First-principles data

surface-fluorinated wurtzite ZnO(0001) bearing 5.6 × 10¹⁴ bridging F/cm², after adsorption of 5.5 × 10¹⁴ HF molecules/cm², removal of one surface atom as H2O(g), surface area of 1.08 nm² per cell / r2SCAN+rVV10 (remark: not checked against measurements; a rebuilt layer, which a real surface needn't reach; an upper bound; the polar slab has an unscreened field) / minimum removal energy over the sites sampled, any ligands coming from the surface: 2.50 eV
(Al,Ti):HfO2, tetragonal P42/nmc, 6.25% Al plus 3.12% Ti cation-site substitution with compensating vacancies on 1.56% of O sites, unstressed, disorder represented by a single Hf29Al2TiO63 quasirandom cell / r2SCAN (remark: not checked against measurements; the tetragonal cell is distorted, and is tetragonal only on average) / shortest pseudocubic lattice parameter: 5.046 Å / intermediate pseudocubic lattice parameter: 5.055 Å / longest edge of the pseudocubic cell: 5.194 Å